compound & space group & system & theory & remark & result \\
\hline
BaAlNbO5 & C2/c, no. 15 & substitutional silicon on the aluminum site & r²SCAN with HSE06 band edges & further charges may be stable & donor ionization energy (+/0) 0.52 eV \\
YPt4Ag & F-43m & - & r²SCAN & - & platinum electric field gradient (V_zz) -19.2 ×10²¹ V/m²; η of the EFG at Pt 0.00 \\